[HSE06 ΔSCF on r2SCAN geometries] wurtzite GaN (space group P63mc), In on Ga's site next to Li on Ga's site, charge -2, atom: Li with 4 N at 2.00 to 2.04 Å, part of the defect (remark: such values missed their lab check, which had only other elements): ΔEB(Li 1s) relative to Li_Ga (q = -2) = -0.05 eV
[HSE06 ΔSCF on r2SCAN geometries] Ge (germanium), complex of a lithium interstitial defect and boron on a lattice site (Li_i–B_Ge), at the measured lattice, charge 0, atom: Li with 1 B at 2.29 Å and 9 Ge at 2.53 to 2.91 Å, part of the defect (remark: such values missed their lab check, which had only other elements; one k-point can split like atoms by about 0.3 eV): Li 1s core-level shift with respect to the lithium interstitial in the +1 charge state = -0.50 eV
[r2SCAN ΔSCF] monoclinic gallium oxide, complex of a sulfur substitutional on oxygen and a lithium substitutional on gallium (SO–LiGa), charge -2, on the O site with 3 Ga at 1.84 to 1.94 Å and the Ga site with 4 O at 1.84 to 1.87 Å, atom: Li with 3 O at 1.82 to 1.87 Å and 1 S at 2.27 Å, part of the defect (remark: such values missed their lab check, which had only other elements): ΔEB(Li 1s) relative to Li_Ga (q = -2) = -0.84 eV, initial-state contribution to the Li 1s core-level shift relative to substitutional Li on the Ga site in charge state -2 = -0.45 eV, Li 1s XPS shift due to final-state effects (referenced to lithium substituting for gallium in the -2 charge state) = -0.39 eV